With r2SCAN meta-GGA, we obtain for the (110) surface of RhPt4 in I4/m (13.1 Å film) an average nearest-neighbor distance of 2.690 Å, a separation of the film's two opposite outermost atomic planes of 11.88 Å and a separation of the closest pair of atoms of 2.628 Å.

With r2SCAN meta-GGA, we obtain for an ordered MgIn0.75Ga0.25(110) slab in P4/mmm (6.8 Å slab) an average nearest-neighbor distance of 3.051 Å, a separation of the film's two opposite outermost atomic planes of 4.692 Å and a separation of the closest pair of atoms of 2.866 Å.

Calculations on a (11-20) film of FrLuSe2 (about 8 Å thick (on the ordered crystal's own axes), with Rb for the outermost Fr) with DFT (PBEsol) yield an average nearest-neighbor distance of 2.902 Å, an out-of-plane distance between the outermost atoms of 6.671 Å and a distance from a substituted site to the nearest host atom in the film of 3.700 Å.

With r2SCAN meta-GGA, we obtain for the (100) surface of Pt2CuZn in I4/mmm (4.0 Å film) an average nearest-neighbor distance of 2.614 Å, a separation of the film's two opposite outermost atomic planes of 2.158 Å and a separation of the closest pair of atoms of 2.610 Å.

Calculations on a RuPtNi3Al5(110) slab in P4mm (4.2 Å slab) with r2SCAN meta-GGA yield an average nearest-neighbor distance of 2.471 Å, a separation of the film's two opposite outermost atomic planes of 2.224 Å and a separation of the closest pair of atoms of 2.415 Å.

Calculations on a KBiSTe(11-20) slab in R3m (8.6 Å slab) with HSE06 hybrid DFT yield an average nearest-neighbor distance of 2.786 Å, a separation of the film's two opposite outermost atomic planes of 7.152 Å and a separation of the closest pair of atoms of 2.529 Å.

With DFT (PBEsol), we obtain for a Fe3Pt2Ni5(110) slab in P4/mmm (5.5 Å slab) an average nearest-neighbor distance of 2.440 Å, a separation of the film's two opposite outermost atomic planes of 3.808 Å and a separation of the closest pair of atoms of 2.386 Å.

Calculations on a Ca2PdCuAl4(010) slab in Amm2 (8.3 Å slab) with r2SCAN meta-GGA yield an average nearest-neighbor distance of 2.641 Å, a separation of the film's two opposite outermost atomic planes of 6.351 Å and a separation of the closest pair of atoms of 2.479 Å.

With r2SCAN meta-GGA, we obtain for a Rh3Sn(111) slab in Pm-3m (11.3 Å slab) an average nearest-neighbor distance of 2.710 Å, a separation of the film's two opposite outermost atomic planes of 9.243 Å and a separation of the closest pair of atoms of 2.685 Å.

With HSE06 hybrid DFT, we obtain for a Cs2RbMnO4(100) slab in Imm2 (9.4 Å slab) an average nearest-neighbor distance of 2.106 Å, a separation of the film's two opposite outermost atomic planes of 8.800 Å and a separation of the closest pair of atoms of 1.650 Å.

With DFT (PBEsol), we obtain for a Pt4Ni3Ga(100) slab in I4/mmm (5.8 Å slab) an average nearest-neighbor distance of 2.560 Å, a separation of the film's two opposite outermost atomic planes of 4.208 Å and a separation of the closest pair of atoms of 2.522 Å.

Calculations on an AgCu5(110) slab in Amm2 (5.5 Å slab) with r2SCAN meta-GGA yield an average nearest-neighbor distance of 2.457 Å, a separation of the film's two opposite outermost atomic planes of 4.772 Å and a separation of the closest pair of atoms of 2.392 Å.

Calculations on the (10-10) surface of delafossite AgInO2 in R-3m (3.8 Å film) with r2SCAN meta-GGA yield an average nearest-neighbor distance of 2.057 Å, a separation of the film's two opposite outermost atomic planes of 3.734 Å and a separation of the closest pair of atoms of 1.994 Å.

Calculations on a Mg3Y3IrZn2(10-10) slab in P-62m (6.2 Å slab) with r2SCAN meta-GGA yield an average nearest-neighbor distance of 2.769 Å, a separation of the film's two opposite outermost atomic planes of 4.729 Å and a separation of the closest pair of atoms of 2.701 Å.

With r2SCAN+D3(BJ), we obtain for a nanosheet of Ta5Se2 in I4/mmm (2-layer) an average nearest-neighbor distance of 2.752 Å, an out-of-plane distance between the outermost atoms of 20.55 Å and a mean layer spacing of 11.62 Å.

Calculations on the (101) surface of Fe3Pt2 in I4/mmm (7.9 Å film) with r2SCAN meta-GGA yield an average nearest-neighbor distance of 2.519 Å, a separation of the film's two opposite outermost atomic planes of 7.624 Å and a separation of the closest pair of atoms of 2.423 Å.

Calculations on the (010) surface of CaMg2S3 in Immm (13.5 Å film) with HSE06 hybrid DFT yield an average nearest-neighbor distance of 2.612 Å, a separation of the film's two opposite outermost atomic planes of 11.00 Å and a separation of the closest pair of atoms of 2.550 Å.

With r2SCAN meta-GGA, we obtain for the (100) surface of Pt2ZnGa2 in P4/mbm (10.4 Å film) an average nearest-neighbor distance of 2.529 Å, a separation of the film's two opposite outermost atomic planes of 9.287 Å and a separation of the closest pair of atoms of 2.492 Å.

Calculations on a VSn2(101) slab in I4/mcm (10.3 Å slab) with r2SCAN meta-GGA yield an average nearest-neighbor distance of 2.671 Å, a separation of the film's two opposite outermost atomic planes of 9.068 Å and a separation of the closest pair of atoms of 2.465 Å.

Calculations on the (010) surface of CdHg4S5 in Cm (4.2 Å film) with HSE06 hybrid DFT yield an average nearest-neighbor distance of 2.462 Å, a separation of the film's two opposite outermost atomic planes of 2.450 Å and a separation of the closest pair of atoms of 2.460 Å.

With r2SCAN+D3(BJ), we obtain for a nanosheet of WMo2Se4Te2 in Cm (thickness 1 layer) an average nearest-neighbor distance of 2.569 Å, an out-of-plane distance between the outermost atoms of 3.556 Å, an a-axis lattice constant of 3.384 Å and a lattice parameter b of 17.54 Å.

With DFT (PBEsol), we obtain for a (0001) film of CrCo3 (about 8 Å thick, with Fe for the outermost Co) (remark: doubtful) an average nearest-neighbor distance of 2.390 Å, an out-of-plane distance between the outermost atoms of 5.940 Å and a distance from a substituted site to the nearest host atom in the film of 2.402 Å.

Calculations on a PbMn2O6(11-20) slab in P-31m (9.8 Å slab) with DFT (PBEsol) (remark: not the ground state) yield an average nearest-neighbor distance of 1.821 Å, a separation of the film's two opposite outermost atomic planes of 9.678 Å and a separation of the closest pair of atoms of 1.592 Å.

With DFT (PBEsol), we obtain for a ScAgSnS3(010) slab in Cmcm (6.8 Å slab) an average nearest-neighbor distance of 2.464 Å, a separation of the film's two opposite outermost atomic planes of 4.906 Å and a separation of the closest pair of atoms of 2.342 Å.